DFT results

formula	symmetry	system	functional	remark	result	lab value
Mg7MnAs4	P-42m	at 3 GPa	LDA	-	calculated electronic band gap 0.00 eV	-
theta-Al₂O₃	-	-0.8% [010] uniaxial strain	LDA	-	electron effective mass 0.40 m₀	-
cubic SnSiO₃	No. 221	-	MACE-MPA-0 (machine-learned potential)	without LO-TO splitting	highest optical phonon frequency at Γ 542 cm-1	-
orthorhombic HfSiO₄	No. 69	+2.4% biaxial strain parallel to (100)	GGA-PBEsol	-	first-shell Hf bond distance (max.) 1.956 Å; relative change in the (100) interplanar spacing -2.549 %	-
α-Zr₂N₂S	-	-	r²SCAN	without LO-TO splitting	highest optical phonon frequency at Γ 590 cm-1	-
tetragonal B₂Te₅	No. 87	-	LDA	-	calculated E_g^dir 0.925 eV	-
TiSiTe	-	freestanding sheet, using the ZrSiTe cell parameters	LDA	-	workfunction 5.04 eV	-
Hf2Ti2N3	R3m	on the lattice of Hf2Zr2N3	LDA	-	DOS near E_F (about ±0.2 eV) 0.704 states/eV per atom	-
orthorhombic Sn₂SSe	No. 25	-0.5% [010] uniaxial strain	r2SCAN+rVV10	-	volume per atom 25.7 Å³ per atom	-
trigonal Ru₃Co₂Ni	No. 164	-	LDA	-	magnetic moment 0.00 μ_B/atom	-
hexagonal TaMoS₄	No. 187	-	PBE+D3(BJ)	-	volume per atom 18.0 Å³ per atom	-
orthorhombic ZnMnTe₂	No. 47	-	GGA-PBEsol	-	cell length a 3.966 Å; unit-cell edge length b 3.985 Å; lattice constant c 5.673 Å; D_calc 6.956 g/cc; nearest-neighbor distance averaged over all atoms 2.811 Å; shortest Zn–X distance (X in the first shell) 2.811 Å	-
orthorhombic YCuOS	No. 25	+2.4% biaxial strain parallel to (001)	GGA-PBEsol	-	lowest optical-branch frequency at the BZ center (negative for an imaginary mode) 89.06 cm-1	-
PtNi3Si4	Pm	+2.4% biaxial strain in the (010) plane, other dimensions held	MACE-MPA-0 (machine-learned potential)	-	strain energy 15.82 meV/atom; average in-plane stress (σ_xx + σ_yy)/2 (tensile > 0) 7.635 GPa	-
zinc-blende BeS	F-43m	-	PET-OMAD-S (machine-learned potential)	-	volume per atom 14.2 Å³ per atom	-
orthorhombic PtNi₂	No. 63	-	LDA	doubtful	magnetic moment 0.48 μ_B/atom	-
monoclinic ZnGa₂S₂Se₂	No. 5	-	SevenNet-l3i5 (machine-learned potential)	-	formation energy from the elements -0.68 eV/atom	-
orthorhombic MgCdHF₃	No. 63	+1% biaxial strain parallel to (001)	GGA-PBEsol	-	cell length a 6.996 Å; unit-cell edge length b 6.546 Å; lattice constant c 6.589 Å; D_calc 4.286 g/cc; nearest-neighbor distance averaged over all atoms 1.910 Å; shortest H–X distance (X in the first shell) 1.788 Å	-
hexagonal Al₂SeS	No. 187	+1.5% biaxial strain parallel to (0001)	PBEsol+D3(BJ)	-	hole effective mass m_h* harmonically averaged over directions 0.418 m₀; strain energy 3.607 meV/atom; average in-plane stress (σ_xx + σ_yy)/2 (tensile > 0) 1.834 GPa	-
tetragonal CuInGeSe₄	No. 82	+1% biaxial strain parallel to (001)	r²SCAN	-	cell length a 5.862 Å; lattice constant c 10.57 Å; D_calc 5.183 g/cc; nearest-neighbor distance averaged over all atoms 2.424 Å; shortest Se–X distance (X in the first shell) 2.385 Å; first-shell Se bond distance (max.) 2.620 Å	-
zinc-blende CdTe	-	-	GGA-PBEsol	-	isotropic shear modulus μ (Hill approximation) 14.08 GPa; Hill Young's modulus E_H 37.98 GPa; elastic stiffness constant C11 53.15 GPa; elastic stiffness constant C12 36.10 GPa; elastic stiffness constant C44 19.71 GPa	shear modulus = 14.2 GPa, Young's modulus = 37 GPa (zincblende), C11 = 53.8 GPa (293 K), C12 = 37.4 GPa (293 K), C44 = 19.9 GPa (cubic, single crystal)
tetragonal MgSnTe₂	No. 123	-	MACE-MPA-0 (machine-learned potential)	-	lowest optical-branch frequency at the BZ center (negative for an imaginary mode) 39.73 cm-1	-
orthorhombic CsLaZr₂O₆	No. 38	-1% [010] uniaxial strain	r²SCAN	-	volume per atom 14.6 Å³ per atom	-
NbS₂	-	freestanding sheet, +1.5% equibiaxial in-plane strain	r²SCAN	-	DOS near E_F (about ±0.2 eV) 0.604 states/eV per atom	-